Simulation summary

formula  symmetry  case  theory  remark  result
CH3CH(CH2)CH3* dissociation to CH3CH(CH)CH3* + H* on the (110) face of the γ phase of TiAl, Al-terminated  -  -  rev-vdW-DF2  this method missed its lab check  reaction barrier measured from the adsorbed reactant 0.76 eV
gas-phase reaction Ge(vinyl)Cl3 → GeCl3 + vinyl  -  -  ωB97M-V//PBE0-D3(BJ)  not checked against measurements  ΔH_diss(298 K) of the bond 351.7 kJ/mol; G(products) − G(reactants) at 298 K and 1 bar 299 kJ/mol; G(products) − G(reactants) at 500 K and 1 bar 262 kJ/mol; G(products) − G(reactants) at 700 K and 1 bar 225 kJ/mol
amorphous oxide of In and Zn in the atomic ratio 1:1  -  In atom (bonded to 5 O; to 4 O without the defect; 3.92 Å from the defect) at an O vacancy (charge 0; the missing O was bonded to 2 In and 1 Zn; nearest metals In at 1.7 Å, Zn at 2.0 Å, In at 2.2 Å, In at 3.1 Å and Zn at 3.8 Å)  r2SCAN meta-GGA  such values missed their lab check, which had only other elements; a learned potential made the glass  indium-115 quadrupolar coupling C_Q -226 MHz; quadrupolar asymmetry parameter ηQ 0.42
indium gallium zinc oxide (InGaZnO4)  P2/m, no. 10  P-on-O substitution (PO), Ga and Zn ordered in rows, charge +2, spin 1/2, on the O site with 2 Ga and 2 Zn at a mean 2.03 Å, about C1 symmetry, nucleus: In with 6 O at 2.06 to 2.38 Å, 3.06 Å from the atom with the most spin  DD-PBE0 on HSE06 geometries  this charge is never the stable one  quadrupolar coupling constant CQ of ¹¹⁵In 211 MHz; atomic spin population (Voronoi partitioning) 0.006 electrons
reaction Mo((CH3)3CN)2Cl2* + AlH3* → Mo((CH3)3CN)2Cl* + AlH3Cl* on Mo(110)  -  -  rev-vdW-DF2  this method puts whole depositions too far uphill; a bond is so stretched that an adsorbate may be little more than its pieces  ΔrE for separately adsorbed species 0.34 eV
W_4 on Si(111) terminated with 1 ML CH3, counted as one CH3 per top Si atom  -  most stable configuration found, no reaction with the surface  DFT (PBEsol)  the same calculation in r2SCAN+rVV10 missed its lab check; may include a change of the surface itself; rests on an intact structure that is metastable against reacting with the surface  reaction energy for cluster(N) → cluster(N−1) + isolated adatom, all adsorbed 5.97 eV
substitutional Sn impurity at a lattice site 4.0 Å beneath the (110) surface of Rh  -  -  r2SCAN+rVV10 on rescaled rev-vdW-DF2 geometries  the same calculation in rev-vdW-DF2 missed its lab check on pure metals; reference state: run without spin, though it may be magnetic  impurity segregation energy, E(this site) − E(same site type 5.2 Å deep) -0.08 eV
bixbyite diindium trioxide  Ia-3, no. 206  C–H complex (C_O–H_i), lowest-energy configuration for each charge state  HSE06 hybrid DFT  not checked against measurements  relaxation volume in charge state -1 with the Fermi level at the valence band maximum 7.8 Å^3; ΔV_rel (q = -1, EF = EC) 1.8 Å^3; minimum dE_f/dε over defect orientations for biaxial tensile strain in the (001) plane, q = -1, EF at the VBM -104 meV/%; upper bound over defect orientations of the formation energy change per unit tensile biaxial strain in the (001) plane, charge -1, Fermi level at VBM -69 meV/%; strain sensitivity of the defect formation energy under [110] uniaxial tensile stress, signed minimum over orientations (q = -1, Fermi level at VBM) -37 meV/%; max ∂E_form/∂ε for [110] uniaxial stress, tension positive, maximum taken over orientations, charge state q = -1, εF = VBM -22 meV/%
gas-phase dissociative electron attachment e⁻ + Ga(NMe3) → Ga⁻ + NMe3  -  -  r2SCAN-D4//ωB97X-D3(BJ)  not checked against measurements; an atom's spin-orbit lowering may be too small  minimum energy thermochemically required for the reaction at 0 K 0.16 eV
bare Cu(111)  -  Hf(NO3)4 adsorbed on a full inhibitor layer of butanethiol (bound by BuSH → C4H9S* + ½ H2; 6.1 per nm²), less one molecule per cell,, 1.48 nm² cell  r2SCAN+rVV10  not checked against measurements; the adsorbed precursor is ionized, so this holds only at about one per cell  ΔE_ads for the molecularly adsorbed state (negative = stable) -0.98 eV
amorphous oxide of In and Zn in the atomic ratio 1:3  -  Zn atom (bonded to 4 O and 1 H; to 4 O without the defect; 1.88 Å from the defect) at an O vacancy holding one H (charge -1; as H on metal; the missing O was bonded to 1 In and 3 Zn; nearest metals Zn at 1.5 Å, Zn at 1.7 Å, Zn at 1.8 Å, Zn at 2.6 Å and Zn at 2.9 Å)  r2SCAN meta-GGA  such values missed their lab check; a learned potential made the glass; metals trap two of the electrons, and in HSE06 such forms are almost never as stable as charge +1  ⁶⁷Zn quadrupole coupling C_Q (eQV_zz/h) -17.8 MHz; quadrupolar asymmetry parameter ηQ 0.84
antipolar orthorhombic (Pbca) Hf0.5Zr0.5O2 with Ge on 3.12% of the cation sites and uncompensated vacancies on 3.12% of the O sites  -  stress-free, one quasi-random Zr16Hf15GeO62 cell  r2SCAN+rVV10  -  average Bader charge per Ge atom 0.45 e; average Bader charge per Hf atom 2.72 e; average Bader charge per Zr atom 2.67 e; average Bader charge per O atom -1.35 e
the gas-phase dissociation ScCl3(OMe2) → ScCl2(OMe2) + Cl  -  -  B2GP-PLYP-D3(BJ)//ωB97X-D3(BJ)  not checked against measurements  bond dissociation energy D_0 5.31 eV
gaseous MoO(NMe2)2  -  name: bis(dimethylamido)oxomolybdenum  r2SCAN-D4//ωB97X-D3(BJ)  -  Eel(S = 1) − Eel(S = 0) 0.12 eV
amorphous In-Ga oxide (In:Ga = 1:2)  -  Ga atom (bonded to 5 O; to 6 O without the defect; 2.24 Å from the defect) at an O vacancy holding one H (charge +1; as H on metal; the missing O was bonded to 4 Ga; nearest metals Ga at 1.8 Å, Ga at 2.0 Å, Ga at 2.2 Å, Ga at 2.2 Å and Ga at 3.3 Å)  LAK on r2SCAN geometries  such values missed their lab check; a learned potential made the glass  C_Q(⁷¹Ga) 20.7 MHz
In2RuLi  Fm-3m, no. 225  (111) surface orientation, in-plane transport direction orthogonal to [10-1], no grain boundaries, purely diffuse surface scattering  r2SCAN + a Boltzmann size-effect model  not checked against measurements; its bulk resistivity comes from a calculation that missed its lab check  resistivity of a 5 nm wide square wire at 295 K 30.2 μΩ-cm; resistivity of a 10 nm wide square wire at 295 K 20.5 μΩ-cm; resistivity of a 20 nm wide square wire at 295 K 15.7 μΩ-cm
hydroxylated m-ZrO2(-111) surface (4.5 bridging OH/nm²)  -  reaction HfCpCl3 → Hf(C5H5)Cl2* + Cl* (HfCpCl3 = trichloro(cyclopentadienyl)hafnium), 10 Pa gas pressure, 1.33 nm² cell  transition-state theory on HSE06-D3(BJ)//r2SCAN+rVV10  r2SCAN+rVV10 missed its lab check on sticking probabilities; includes a rearrangement of the surface; the product can fall back, so it assumes a further step that takes 1 s  log10(net TOF / s⁻¹) at 150 °C, without competing reactions 1.9; log10(net TOF / s⁻¹) at 250 °C, without competing reactions 1.5; log10(net TOF / s⁻¹) at 350 °C, without competing reactions 1.2; log10(net TOF / s⁻¹) at 450 °C, without competing reactions 0.9
gaseous SiH3N(C(CH3)(NCH(CH3)2))(CH(CH3)2)  -  -  PBE0-D3(BJ)  -  dipole moment μ 3.18 D; HOMO energy -6.26 eV; theoretical ε_LUMO − ε_HOMO 5.91 eV; zero-point vibrational energy 710.4 kJ/mol; standard molar entropy S°_m(298 K) 501 J/(mol K)
gas-phase dissociative electron attachment e⁻ + GeMe2Et → GeMeEt⁻ + CH3  -  -  PBE0-D3(BJ)//ωB97X-D3(BJ)  not checked against measurements  minimum energy thermochemically required for the reaction at 0 K 1.50 eV
θ-Al2O3  C2/m  Si on Al's site next to a vacancy of O, in its lowest form at each charge  r2SCAN meta-GGA  not checked against measurements  (-/0) defect level above the top of the valence band 5.28 eV; rate of change with pressure of ET − EV for the (0/-1) level 18 meV/GPa; pressure derivative of the (0/-1) level depth below the conduction-band minimum 27 meV/GPa
SiBr2CH3(a) → SiBrCH3(a) + Br(a) on the Si-terminated (10-12) face of TaSi2  -  -  r2SCAN+rVV10//rev-vdW-DF2  the same calculation in rev-vdW-DF2 missed its lab check  reaction barrier measured from the adsorbed reactant 0.00 eV
the gas-phase dissociative ionization e⁻ + SF → S⁺ + F + 2 e⁻  -  -  B2GP-PLYP-D3(BJ)//ωB97X-D3(BJ)  not checked against measurements  minimum energy thermochemically required for the reaction at 0 K 13.80 eV
single substitutional Si impurity in the surface plane of Ta(110)  -  -  BEEF-vdW on rescaled rev-vdW-DF2 geometries  the same calculation in rev-vdW-DF2 missed its lab check on pure metals  formation energy of substitutional Si on the Ta site (referenced to the elemental solids) -1.11 eV; impurity segregation energy, E(this site) − E(same site type 4.6 Å deep) -0.63 eV
bare Ru(0001)  -  reaction Hf(NMe2)4 → C8H23HfN4* + H* (by C-H scission; Hf(NMe2)4 = tetrakis(dimethylamido)hafnium) at a full inhibitor layer of thiophene (bound by thiophene → C4H4S*; 2.5 per nm²), less one molecule per cell,, 1.57 nm² cell  r2SCAN+rVV10  not checked against measurements  transition-state level, with the zero of energy at the separated reactants -1.24 eV; barrier height measured from the adsorbed state 0.43 eV; transition-state destabilization by the inhibitor (positive if raised), inhibited minus uninhibited surface at their respective best sites 2.34 eV; reaction energy with the products still adsorbed, referenced to the separated reactants -2.09 eV
α-cristobalite SiO2(101) with 4.9 NH2 per nm²  -  band of the antisymmetric N-H stretch of weakly hydrogen-bonded NH2 bonded to Si (7 modes per cell) at the reacting site before the step N-H* + HfCl4 → N-HfCl3* + HCl, 1.6 nm² cell  DFT (PBEsol)  not checked against measurements; one of several forms of this termination  per-cell infrared absorption intensity for light polarized normal to the surface 47 km/mol
Pca2₁ Hf0.5Zr0.5O2  -  (011) film, in-plane biaxial strain +1%, a single quasi-random Hf16Zr16O64 configuration  r2SCAN+rVV10  not checked against measurements  mean static k value at fixed strain 23.9; εzz^S (static, z along the film normal) 25.0; average high-frequency dielectric constant ε∞ 4.89; static dielectric constant along the long a axis at fixed strain 20.8; static dielectric constant along b at fixed strain 25.7; static relative permittivity εr along the polar c-axis at constant strain 25.1
Si(001) 2×1 surface, H-terminated away from the reaction site, with one Ga atom immediately beneath the site  -  reaction Cl* + H* → HCl(g) (recombinative desorption) at the two atoms of one dimer (Si-Cl and Si-H), 2.36 nm² supercell  RPBE//r2SCAN+rVV10  r2SCAN+rVV10 missed its lab check on barriers  ΔE‡ 2.19 eV; barrier for the back reaction of the adsorbed products 0.17 eV; overall reaction barrier, maximum energy rise from any state to a subsequent state, including product desorption 2.19 eV
step in which adsorbed CH3OH and adsorbed Cl react to give adsorbed CH3O and adsorbed HCl on Ir(111)  -  -  optB88-vdW//rev-vdW-DF2  the same calculation in rev-vdW-DF2 missed its lab check  Ea relative to separately adsorbed reactants 1.31 eV
isolated slab with 6 metal-atom layers built from bulk P42/nmc HfO2 in the (101) orientation  -  indexed on a 3.6 × 3.6 × 5.2 Å cell, bare, doped with 1 Si for Hf per 45 Å² cell, dopants in the outermost cation layer  r2SCAN+rVV10  not checked against measurements; the doped film is only metastable; the k-mesh can miss a band edge  depth of the valence band maximum below the vacuum level of the face near the dopants 7.29 eV; IP (far surface) 7.16 eV; E_vac − E_CBM at the surface near the dopants 3.10 eV; χ (surface far from the dopants) 2.97 eV; theoretical band gap (counting any surface states) 4.19 eV
five-coordinate site of α-AlF3(01-12)  -  reaction Al* + 3 F* + SiH4(g) → Al vacancy + AlHF2(g) + SiH3F(g) at a top Al atom (originally bonded to 5 F), 1.92 nm² supercell  HSE06-D3(BJ)//r2SCAN+rVV10  r2SCAN+rVV10 missed its lab check on which materials etch  ΔE_rxn per atom removed (overall reaction) 5.68 eV
BH2OC(CH3)(CHC(CH3)(O)) adsorbed on Ni(111)  -  -  detailed balance with unit sticking on r2SCAN+rVV10//rev-vdW-DF2  the same calculation in rev-vdW-DF2 missed its lab check on binding energies  log10 of the rate constant for desorption in s⁻¹ at 200 °C -3.5; log10 of the rate constant for desorption in s⁻¹ at 300 °C 0.5; log10 of the rate constant for desorption in s⁻¹ at 400 °C 3.2
the gas-phase dissociative ionization e⁻ + RuOBr2 → RuOBr⁺ + Br + 2 e⁻  -  -  PBE0-D3(BJ)//ωB97X-D3(BJ)  not checked against measurements; a ground state's spin is unsure  minimum energy thermochemically required for the reaction at 0 K 12.10 eV